Calculated properties

When the first intermediate in the aqueous cleavage of the Si-Sn bond of Si(OH)3-SnH3 (a cluster model of SiGeSn) by water (3 further explicit waters, in pure water, associative path; at this point: adduct) is calculated with ωB97M-V/SMD//B3LYP-D4, the Wiberg index of the scissile Si–Sn bond to the leaving group is 0.69, the IAO charge on the central Si atom is 1.61 e and the IAO charge q(Sn) of the leaving atom is 0.17 e.
We ran ωB97M-V/SMD//B3LYP-D4 on the second intermediate in the aqueous cleavage of the Si-Sn bond of SiF3-SnH3 (a cluster model of SiGeSn) by F⁻ (3 further explicit waters, etchant at 1 mol/L, associative path; at this point: adduct) and found that its Wiberg index of the scissile Si–Sn bond to the leaving group is 0.75, its IAO charge on the central Si atom is 1.70 e, its IAO charge q(Sn) of the leaving atom is 0.22 e and its Wiberg bond index of the newly formed Si–O bond is 0.37.
When intermediate 1 in the scission of the Si-Sn bond of SiGeSn (cluster model SiH2(OH)-SnH3) by HF in an aqueous medium (3 further explicit waters, etchant at 1 mol/L, associative path; at this point: adduct) is calculated with ωB97M-V/SMD//B3LYP-D4, the Wiberg index of the scissile Si–Sn bond to the leaving group is 0.91, the IAO charge on the central Si atom is 0.88 e, the IAO charge q(Sn) of the leaving atom is 0.38 e and the Wiberg bond index of the newly formed Si–F bond is 0.36.
We ran ωB97M-V/SMD//B3LYP-D4 on the first saddle point along the Si–Sn bond-breaking path for Si(OH)3-SnH3 (SiGeSn cluster model) + H2O in the aqueous phase (3 further explicit waters, in pure water, associative path; at this point: Si-O forms) and found that its Wiberg index of the scissile Si–Sn bond to the leaving group is 0.88, its IAO charge on the central Si atom is 1.47 e, its IAO charge q(Sn) of the leaving atom is 0.41 e and its WBI of the forming Si–O bond is 0.23.